Relaxed structures from a DFT study of Si on Ga's site at the Ga core of the Frank partial of vacancy type in GaAs (F-43m)

They can include metastable forms and reference structures, such as a clean host or a free molecule. Learned potentials proposed many of the starting structures, and made any amorphous part.

The defect in the dipole's cell (As308Ga307Si, charge +1), relaxed in r2SCAN:
616
Lattice="21.3215 -21.2769 -1.8854 20.0624 21.2769 1.9412 0 0 16.0337" pbc="T T T"
Ga 26.285 -11.057 0.028
As 26.286 -8.593 0.038
Ga 28.526 -7.634 -0.018
As 33.076 -7.46 0.034
Ga 7.866 -6.642 0.043
As 21.725 -5.308 0.042
As 28.491 -5.196 -0.03
As 7.916 -4.173 0.032
Ga 30.568 -3.866 0.012
Ga 10.279 -3.618 -0.032
Ga 3.354 -2.959 0.031
As 24.075 -2.098 0.044
Ga 26.339 -1.249 0.039
As 3.497 -0.474 0.043
As 37.714 -0.355 0.049
As 19.107 -18.343 0.091
Ga 21.493 -17.582 0.093
As 21.582 -15.118 0.072
Ga 23.938 -14.344 0.059
Ga 16.948 -14.1 0.077
As 23.966 -11.878 0.05
As 17.003 -11.635 0.07
Ga 19.348 -10.948 0.065
Ga 12.431 -10.403 0.077
As 19.382 -8.497 0.061
As 12.448 -7.949 0.089
Ga 21.702 -7.754 0.055
Ga 14.815 -7.389 0.059
Ga 35.281 -6.263 0.051
As 14.849 -4.957 0.06
Ga 24.018 -4.521 0.059
Ga 17.193 -4.325 0.066
As 35.285 -3.736 0.051
Ga 37.646 -2.85 0.056
As 17.241 -1.907 0.089
Ga 29.55 -1.697 0.108
Ga 19.551 -1.167 0.071
Ga 12.699 -0.592 0.096
Ga 14.949 2.12 0.217
As 12.595 1.741 0.876
Ga 9.47 7.562 1.786
As 7.358 6.18 1.938
As 14.092 7.656 1.924
As 9.534 10.024 1.877
Ga 11.689 11.327 1.912
Ga 27.457 -14.295 2.034
As 27.473 -11.789 2.04
Ga 29.679 -10.613 2.006
As 29.75 -8.136 2.018
Ga 25.145 -7.775 2.045
Ga 31.895 -6.788 2.037
As 25.149 -5.321 2.047
Ga 27.388 -4.369 2.021
As 31.878 -4.281 2.032
As 4.505 -3.838 2.033
Ga 6.895 -3.169 2.034
Ga 34.056 -2.928 2.041
As 27.728 -1.949 2.023
As 7.172 -0.655 2.023
As 34.068 -0.303 2.039
Ga 4.813 0.313 2.021
Ga 31.881 0.995 2.03
As 22.987 1.183 2.044
Ga 25.298 1.944 2.023
As 4.968 2.816 2.01
As 32.158 3.476 2.02
Ga 7.375 3.601 2.018
Ga 34.544 4.033 2.023
As 25.303 4.352 2.018
As 18.535 4.526 2.043
Ga 27.646 4.927 2.019
Ga 20.823 5.305 2.026
As 34.653 6.519 2.012
As 27.726 7.359 2.003
As 20.845 7.743 1.992
Ga 30.104 7.864 2.006
Ga 23.16 8.478 1.996
Ga 16.337 8.584 1.963
As 30.126 10.32 1.998
As 23.189 10.921 1.982
As 16.308 11.025 1.95
Ga 25.528 11.603 1.988
Ga 18.615 11.865 1.964
As 25.564 14.05 1.978
As 18.638 14.321 1.956
Ga 20.979 15.102 1.966
As 21.045 17.562 1.959
As 22.679 -18.409 2.102
Ga 17.94 -17.49 2.094
As 25.116 -15.15 2.066
As 18.063 -15.012 2.081
Ga 20.424 -14.28 2.078
As 20.478 -11.815 2.068
As 13.549 -11.335 2.07
Ga 22.813 -11.05 2.058
Ga 15.901 -10.715 2.073
As 22.838 -8.59 2.055
As 15.925 -8.265 2.073
As 8.961 -7.568 2.054
Ga 18.271 -7.621 2.067
Ga 11.31 -6.964 2.063
As 18.304 -5.185 2.067
As 11.326 -4.481 2.07
Ga 20.617 -4.451 2.056
Ga 13.734 -4.113 2.066
As 20.681 -2.015 2.064
As 13.705 -1.717 2.075
Ga 22.979 -1.239 2.06
Ga 16.08 -1.072 2.082
Ga 38.954 0.454 2.052
As 16.253 1.319 2.092
Ga 18.518 2.097 2.063
Ga 13.992 5.262 2.128
As 11.567 4.745 2.538
As 12.742 1.5 3.39
As 10.847 6.885 3.663
Ga 12.896 8.278 3.906
As 12.892 10.712 3.925
As 15.149 14.249 3.945
As 17.503 17.597 3.95
As 19.97 20.875 3.949
Ga 26.271 -11.047 4.045
As 26.28 -8.584 4.048
As 12.451 -7.937 4.045
Ga 28.507 -7.582 4.026
As 33.071 -7.466 4.043
As 28.493 -5.182 4.024
Ga 30.55 -3.883 4.037
As 35.271 -3.735 4.048
Ga 3.354 -2.962 4.029
As 3.501 -0.478 4.001
Ga 1.163 0.394 3.996
As 30.538 0.506 4.041
Ga 35.363 0.519 4.037
As 26.403 1.159 4.043
Ga 15.038 2.114 4.029
As 8.553 2.612 4.046
As 35.619 3.049 4.031
Ga 3.748 3.648 3.996
As 28.738 4.122 4.042
As 21.914 4.455 4.036
Ga 31.126 4.483 4.036
Ga 24.222 5.189 4.039
Ga 17.429 5.349 4.046
As 31.213 6.94 4.016
Ga 33.578 7.483 4.019
As 24.274 7.618 3.999
As 17.438 7.781 3.987
Ga 26.612 8.276 3.986
Ga 19.735 8.586 3.998
As 26.644 10.708 3.986
As 19.749 11.034 3.976
Ga 29.017 11.249 3.999
Ga 15.132 11.77 3.953
Ga 22.077 11.794 3.984
As 22.121 14.251 3.973
Ga 24.475 14.966 3.984
Ga 17.469 15.128 3.957
Ga 19.873 18.398 3.959
As 19.107 -18.345 4.102
Ga 21.494 -17.586 4.107
As 21.58 -15.122 4.085
Ga 23.935 -14.347 4.075
Ga 16.946 -14.106 4.082
As 23.959 -11.881 4.064
As 17.002 -11.641 4.075
Ga 19.347 -10.951 4.073
Ga 12.439 -10.39 4.059
As 19.38 -8.501 4.069
Ga 21.701 -7.757 4.061
Ga 14.815 -7.369 4.084
Ga 7.859 -6.638 4.059
Ga 35.274 -6.263 4.057
As 21.713 -5.311 4.061
As 14.843 -4.933 4.092
Ga 24.009 -4.542 4.055
Ga 17.193 -4.323 4.074
As 7.902 -4.166 4.063
Ga 37.636 -2.85 4.061
As 24.108 -2.109 4.052
As 17.244 -1.904 4.067
Ga 29.557 -1.691 4.051
Ga 19.553 -1.163 4.059
Ga 26.367 -1.216 4.056
Ga 12.706 -0.787 4.135
As 37.709 -0.354 4.053
Ga 8.246 0.109 4.148
As 19.56 1.267 4.091
Ga 21.858 2.023 4.05
As 15.168 4.507 4.088
Ga 10.27 -3.644 4.176
Ga 11.025 3.093 4.255
As 10.351 -1.225 4.816
Ga 28.617 1.835 4.8
Ga 9.551 7.335 5.783
As 9.59 9.892 5.829
As 7.346 6.147 5.901
As 13.993 7.527 5.94
Ga 11.684 11.312 5.925
Ga 27.491 -14.315 6.048
As 27.486 -11.805 6.036
Ga 29.709 -10.662 5.958
As 29.767 -8.18 6.005
Ga 31.887 -6.782 6.039
Ga 27.406 -4.377 6.047
As 31.883 -4.267 6.046
As 4.469 -3.852 6.042
As 27.751 -1.951 6.045
As 34.128 -0.332 6.049
Ga 4.665 0.335 6.03
Ga 31.942 0.884 6.039
Ga 25.222 1.919 6.039
As 4.951 2.819 5.999
As 32.157 3.419 6.029
Ga 7.374 3.597 6.018
Ga 34.531 4.025 6.034
As 25.345 4.344 6.028
Ga 27.673 5.066 6.025
Ga 20.807 5.294 6.042
As 34.651 6.512 6.026
As 27.712 7.461 6.012
As 20.858 7.735 5.998
Ga 30.108 7.885 6.015
Ga 16.249 8.517 5.981
Ga 23.171 8.477 6.003
As 30.134 10.337 6.007
As 23.191 10.919 5.99
As 16.282 10.98 5.963
Ga 25.534 11.583 5.996
Ga 18.593 11.843 5.975
As 25.563 14.036 5.99
As 18.627 14.305 5.965
Ga 20.971 15.093 5.973
As 21.042 17.556 5.964
As 22.691 -18.408 6.114
Ga 17.937 -17.49 6.102
As 25.135 -15.151 6.075
As 18.06 -15.01 6.09
Ga 20.419 -14.279 6.086
As 20.476 -11.815 6.077
As 13.538 -11.315 6.077
Ga 22.808 -11.047 6.067
Ga 15.898 -10.729 6.079
As 22.838 -8.587 6.064
As 15.925 -8.285 6.076
Ga 25.143 -7.766 6.052
As 8.975 -7.575 6.061
Ga 18.267 -7.627 6.075
Ga 11.36 -7.092 6.077
As 25.153 -5.314 6.054
As 18.292 -5.192 6.077
As 11.414 -4.665 6.084
Ga 20.602 -4.457 6.065
Ga 13.749 -4.011 6.101
Ga 6.837 -3.17 6.064
Ga 34.069 -2.943 6.055
As 20.663 -2.023 6.067
As 13.854 -1.567 6.142
Ga 22.972 -1.254 6.054
Ga 16.201 -1.031 6.088
As 6.923 -0.639 6.084
Ga 38.961 0.452 6.059
As 22.945 1.171 6.05
As 16.056 1.371 6.134
Ga 18.386 2.113 6.08
As 18.507 4.538 6.07
Ga 13.896 5.079 6.074
As 12.103 3.442 6.389
As 10.381 -1.188 7.342
Ga 28.618 1.837 7.271
As 10.697 6.879 7.843
Ga 12.828 8.205 7.936
As 12.872 10.667 7.935
Ga 26.284 -11.048 8.045
As 26.289 -8.587 8.048
Ga 28.531 -7.614 8.026
As 7.917 -4.173 8.048
Ga 10.28 -3.619 7.985
Ga 3.354 -2.959 8.047
Ga 29.559 -1.692 8.015
Ga 26.364 -1.211 8.025
Ga 8.332 0.205 7.964
Ga 1.161 0.396 8.035
As 30.537 0.506 8.034
As 26.404 1.163 8.035
As 8.584 2.823 8.046
As 35.618 3.046 8.039
Ga 3.768 3.648 8.005
As 28.738 4.128 8.012
As 21.922 4.452 8.04
Ga 31.126 4.485 8.019
Ga 24.227 5.188 8.018
As 31.213 6.941 8.018
Ga 33.573 7.497 8.024
As 24.272 7.617 8.014
As 17.447 7.781 7.981
Ga 26.611 8.273 8.034
Ga 19.742 8.584 7.992
As 26.64 10.705 8.013
As 19.75 11.03 7.981
Ga 29.012 11.247 8.01
Ga 15.11 11.758 7.957
Ga 22.075 11.789 7.99
As 15.138 14.245 7.952
As 22.112 14.244 7.98
Ga 24.462 14.955 7.987
Ga 17.462 15.127 7.964
As 17.499 17.599 7.956
Ga 19.876 18.4 7.965
As 19.993 20.878 7.956
As 19.106 -18.343 8.108
Ga 21.493 -17.582 8.11
As 21.582 -15.119 8.089
Ga 23.938 -14.343 8.076
Ga 16.947 -14.102 8.094
As 23.967 -11.878 8.066
As 17.001 -11.637 8.087
Ga 19.346 -10.95 8.081
Ga 12.431 -10.403 8.095
As 19.379 -8.499 8.079
As 12.448 -7.949 8.107
Ga 21.698 -7.755 8.067
As 33.065 -7.453 8.05
Ga 14.816 -7.39 8.076
Ga 7.867 -6.642 8.06
Ga 35.272 -6.261 8.069
As 21.71 -5.309 8.07
As 28.507 -5.204 8.055
As 14.852 -4.958 8.079
Ga 24.005 -4.539 8.051
Ga 17.197 -4.326 8.086
Ga 30.552 -3.885 8.056
As 35.271 -3.734 8.069
Ga 37.636 -2.851 8.074
As 24.107 -2.107 8.056
As 17.244 -1.908 8.105
Ga 19.555 -1.169 8.082
Ga 12.701 -0.595 8.111
As 3.496 -0.473 8.059
As 37.711 -0.355 8.066
Ga 35.364 0.517 8.061
As 19.567 1.261 8.053
Ga 21.862 2.021 8.054
As 15.11 4.522 8.117
Ga 17.385 5.351 8.079
Ga 14.954 2.119 8.232
Ga 10.721 4.369 8.159
As 12.6 1.737 8.884
Ga 9.465 7.579 9.806
As 14.092 7.657 9.939
As 9.525 10.043 9.898
Ga 11.684 11.335 9.93
Ga 29.679 -10.614 10.042
As 4.505 -3.837 10.049
As 7.172 -0.654 10.04
Ga 4.813 0.314 10.037
Ga 31.881 0.996 10.044
As 4.967 2.817 10.027
As 32.158 3.477 10.038
Ga 7.373 3.604 10.034
Ga 34.544 4.032 10.04
As 25.303 4.352 10.044
Ga 27.646 4.927 10.037
Ga 20.823 5.305 10.042
As 7.358 6.184 9.955
As 34.652 6.518 10.029
As 27.726 7.359 10.022
As 20.846 7.743 10.009
Ga 30.104 7.864 10.025
Ga 23.161 8.478 10.013
Ga 16.337 8.584 9.979
As 30.126 10.32 10.016
As 23.189 10.921 9.999
As 16.307 11.026 9.966
Ga 25.529 11.603 10.006
Ga 18.614 11.865 9.98
As 25.564 14.05 9.995
As 18.637 14.321 9.971
Ga 20.978 15.102 9.982
As 21.044 17.562 9.974
As 22.68 -18.409 10.119
Ga 17.94 -17.491 10.111
As 25.117 -15.15 10.084
As 18.063 -15.012 10.097
Ga 20.423 -14.28 10.094
Ga 27.458 -14.296 10.052
As 20.478 -11.815 10.084
As 27.473 -11.789 10.056
As 13.548 -11.337 10.088
Ga 22.813 -11.05 10.071
Ga 15.9 -10.716 10.091
As 22.838 -8.59 10.069
As 15.925 -8.266 10.092
As 29.749 -8.137 10.061
Ga 25.145 -7.775 10.051
As 8.96 -7.568 10.072
Ga 18.271 -7.622 10.085
Ga 11.31 -6.964 10.081
Ga 31.894 -6.787 10.061
As 25.149 -5.321 10.053
As 18.304 -5.185 10.092
As 11.326 -4.481 10.087
Ga 20.617 -4.451 10.08
Ga 27.389 -4.371 10.051
As 31.877 -4.28 10.067
Ga 13.734 -4.113 10.084
Ga 6.895 -3.169 10.05
Ga 34.055 -2.928 10.07
As 20.682 -2.015 10.076
As 27.727 -1.95 10.052
As 13.706 -1.718 10.092
Ga 22.98 -1.24 10.052
Ga 16.081 -1.073 10.097
As 34.068 -0.303 10.058
Ga 38.954 0.454 10.067
As 22.987 1.183 10.061
As 16.254 1.318 10.108
Ga 25.298 1.945 10.056
Ga 18.519 2.097 10.077
As 18.536 4.526 10.059
Ga 13.992 5.263 10.142
As 11.566 4.751 10.55
As 12.743 1.5 11.4
As 10.847 6.888 11.676
Ga 12.897 8.279 11.921
As 12.892 10.713 11.939
Ga 24.022 -4.524 12.047
Ga 3.355 -2.962 12.045
Ga 29.553 -1.695 11.952
Ga 26.343 -1.254 12.042
As 3.502 -0.478 12.017
Ga 1.164 0.394 12.013
Ga 15.038 2.114 12.043
As 35.619 3.048 12.048
Ga 3.749 3.648 12.013
As 31.212 6.935 12.035
Ga 33.576 7.48 12.037
As 24.273 7.619 12.018
As 17.438 7.781 12.003
Ga 26.612 8.275 12.005
Ga 19.735 8.586 12.014
As 26.643 10.708 12.003
As 19.749 11.034 11.992
Ga 29.017 11.249 12.017
Ga 15.133 11.771 11.969
Ga 22.077 11.795 12
As 15.149 14.249 11.959
As 22.121 14.251 11.989
Ga 24.475 14.966 12
Ga 17.469 15.128 11.973
As 17.503 17.597 11.964
Ga 19.874 18.398 11.974
As 19.97 20.875 11.965
As 19.108 -18.344 12.119
Ga 21.495 -17.586 12.124
As 21.58 -15.121 12.102
Ga 23.935 -14.348 12.092
Ga 16.945 -14.107 12.099
As 23.958 -11.88 12.079
As 17.003 -11.641 12.092
Ga 26.272 -11.057 12.062
Ga 19.348 -10.95 12.089
Ga 12.438 -10.392 12.077
As 26.277 -8.591 12.058
As 19.384 -8.499 12.087
As 12.45 -7.938 12.062
Ga 21.705 -7.756 12.074
Ga 28.502 -7.602 12.071
As 33.081 -7.472 12.058
Ga 14.814 -7.369 12.101
Ga 7.859 -6.638 12.076
Ga 35.282 -6.265 12.074
As 21.729 -5.31 12.088
As 28.479 -5.175 12.108
As 14.841 -4.932 12.111
Ga 17.19 -4.322 12.093
As 7.901 -4.165 12.079
Ga 30.566 -3.863 12.084
As 35.285 -3.737 12.065
Ga 37.645 -2.849 12.079
As 24.078 -2.1 12.066
As 17.242 -1.904 12.083
Ga 19.551 -1.161 12.07
As 37.713 -0.354 12.07
As 30.533 0.499 12.053
Ga 35.367 0.519 12.052
As 26.401 1.128 12.073
As 19.556 1.268 12.108
Ga 21.853 2.023 12.065
As 8.552 2.611 12.061
As 28.736 4.113 12.06
As 15.168 4.507 12.102
As 21.913 4.455 12.054
Ga 31.124 4.477 12.056
Ga 24.22 5.19 12.06
Ga 17.429 5.348 12.061
Ga 10.269 -3.643 12.193
Ga 12.706 -0.785 12.151
Ga 8.246 0.109 12.164
Ga 11.024 3.093 12.263
As 10.351 -1.224 12.832
Ga 28.612 1.825 12.816
Ga 9.558 7.318 13.803
As 9.6 9.872 13.847
As 7.347 6.142 13.917
Ga 11.689 11.305 13.943
Ga 29.718 -10.688 13.973
As 29.789 -8.204 14.021
Ga 4.665 0.334 14.047
As 4.951 2.817 14.016
As 32.153 3.404 14.047
Ga 7.375 3.593 14.035
As 25.343 4.336 14.045
Ga 27.671 5.059 14.042
As 34.649 6.508 14.043
As 13.993 7.525 13.955
As 27.711 7.455 14.029
As 20.857 7.735 14.015
Ga 30.107 7.883 14.032
Ga 16.249 8.516 13.997
Ga 23.169 8.479 14.02
As 30.134 10.335 14.024
As 23.19 10.92 14.006
As 16.284 10.979 13.978
Ga 25.534 11.583 14.013
Ga 18.593 11.842 13.992
As 25.563 14.036 14.007
As 18.628 14.305 13.98
Ga 20.972 15.094 13.989
As 21.043 17.556 13.979
As 22.691 -18.408 14.132
Ga 17.939 -17.488 14.119
As 25.135 -15.153 14.092
As 18.062 -15.007 14.107
Ga 20.423 -14.274 14.103
Ga 27.492 -14.322 14.064
As 20.483 -11.806 14.094
As 27.488 -11.812 14.053
As 13.538 -11.316 14.094
Ga 22.819 -11.037 14.084
Ga 15.899 -10.729 14.096
As 22.85 -8.567 14.081
As 15.926 -8.284 14.093
Ga 25.17 -7.776 14.068
As 8.974 -7.575 14.078
Ga 18.268 -7.627 14.091
Ga 11.359 -7.092 14.094
Ga 31.907 -6.79 14.056
As 25.202 -5.283 14.07
As 18.294 -5.192 14.094
As 11.412 -4.665 14.1
Ga 20.603 -4.454 14.082
Si 27.413 -4.386 14.063
As 31.911 -4.273 14.064
Ga 13.746 -4.009 14.118
As 4.469 -3.852 14.058
Ga 6.836 -3.17 14.081
Ga 34.093 -2.939 14.071
As 20.649 -2.022 14.084
As 27.707 -2.018 14.063
Ga 22.951 -1.248 14.072
Ga 16.2 -1.029 14.105
As 6.923 -0.64 14.1
As 34.135 -0.334 14.066
Ga 38.963 0.453 14.076
Ga 31.94 0.862 14.056
As 22.937 1.174 14.068
Ga 25.218 1.909 14.056
Ga 18.382 2.113 14.097
Ga 34.528 4.02 14.051
As 18.505 4.538 14.086
Ga 13.896 5.077 14.088
Ga 20.805 5.294 14.059
As 13.853 -1.565 14.159
As 16.051 1.373 14.151
As 12.106 3.435 14.396
Ga 28.612 1.827 15.29
As 10.381 -1.188 15.359
As 10.705 6.857 15.86
Ga 8.332 0.203 15.98
As 26.402 1.132 16.04
Ga 3.769 3.647 16.022
As 28.735 4.12 16.029
Ga 31.125 4.479 16.034
Ga 24.225 5.189 16.031
As 31.212 6.936 16.034
Ga 33.572 7.495 16.04
As 24.271 7.618 16.029
As 17.446 7.78 15.998
Ga 12.83 8.197 15.953
Ga 26.61 8.272 16.049
Ga 19.741 8.583 16.009
As 12.877 10.66 15.952
As 26.64 10.704 16.029
As 19.75 11.03 15.998
Ga 29.012 11.247 16.026
Ga 15.113 11.755 15.974
Ga 22.075 11.79 16.007
As 15.146 14.242 15.969
As 22.112 14.244 15.997
Ga 24.461 14.955 16.004
Ga 17.468 15.126 15.981
As 17.506 17.598 15.973
Ga 19.881 18.4 15.982
As 19.996 20.878 15.973
Ga 1.162 0.395 16.052
As 30.531 0.498 16.055
Ga 35.368 0.517 16.08
As 19.562 1.262 16.071
Ga 21.857 2.021 16.074
As 8.585 2.818 16.062
As 35.62 3.046 16.056
As 15.108 4.523 16.134
As 21.92 4.452 16.057
Ga 17.384 5.351 16.096
Ga 10.73 4.345 16.179
